First-principles data

ZrMoN2 (No. 12), (001) plane strained biaxially by -1.6%
functional: PET-MAD-S 1.6 (machine-learned potential)
energy relative to the unstrained cell: 6.891 meV/atom
mean in-plane stress, positive in tension: -6.322 GPa

GeSiO4 (No. 150), uniaxial [0001] strain of +2%, laterally clamped
functional: rigid-ion Morse (force field)
energy relative to the unstrained cell: 4.473 meV/atom
uniaxial stress, positive in tension: 3.912 GPa